DFT results

At the r2SCAN with spin–orbit coupling level, LiScOS in P2$_1$/c shows a spin splitting ΔE$_{VB}$ of 0.00 meV, a valence-band spin-splitting strength α$_v$ of 0.00 eV Å, a conduction-electron spin splitting of 0.00 meV and a conduction-band spin-splitting constant α of 0.00 eV Å.

According to r2SCAN with spin–orbit coupling, Rb2Sn2SbAs in P3m1 has a spin splitting ΔE$_{VB}$ of 85 meV, a conduction-electron spin splitting of 41 meV and a conduction-band spin-splitting constant α of 0.89 eV Å.

According to r2SCAN with spin–orbit coupling, Li$_3$VSe$_2$S$_2$ in Cmm2 has a spin splitting ΔE$_{VB}$ of 6 meV, a valence-band spin-splitting strength α$_v$ of 0.11 eV Å and a conduction-electron spin splitting of 0.00 meV.

At the r2SCAN with spin–orbit coupling level, C$_6$H$_6$AgLiN$_4$ in P2$_1$/c shows a spin splitting ΔE$_{VB}$ of 0.00 meV, a valence-band spin-splitting strength α$_v$ of 0.00 eV Å, a conduction-electron spin splitting of 0.00 meV and a conduction-band spin-splitting constant α of 0.00 eV Å.

According to r2SCAN with spin–orbit coupling, NaBaHgAs in F-43m has a spin splitting ΔE$_{VB}$ of 24 meV, a valence-band spin-splitting strength α$_v$ of 0.45 eV Å and a conduction-electron spin splitting of 29 meV.

According to r2SCAN with spin–orbit coupling, BiSnF$_5$ in C2/c has a spin splitting ΔE$_{VB}$ of 0.00 meV, a valence-band spin-splitting strength α$_v$ of 0.00 eV Å, a conduction-electron spin splitting of 0.00 meV and a conduction-band spin-splitting constant α of 0.00 eV Å.

According to r2SCAN with spin–orbit coupling, Cs$_6$BaBr$_8$ in R$\bar{3}$ has a spin splitting ΔE$_{VB}$ of 0.00 meV, a valence-band spin-splitting strength α$_v$ of 0.00 eV Å, a conduction-electron spin splitting of 0.00 meV and a conduction-band spin-splitting constant α of 0.00 eV Å.

According to r2SCAN with spin–orbit coupling, Cs3Ce2AgSe6 in C2/m has a spin splitting ΔE$_{VB}$ of 0.00 meV, a valence-band spin-splitting strength α$_v$ of 0.00 eV Å, a conduction-electron spin splitting of 0.00 meV and a conduction-band spin-splitting constant α of 0.00 eV Å.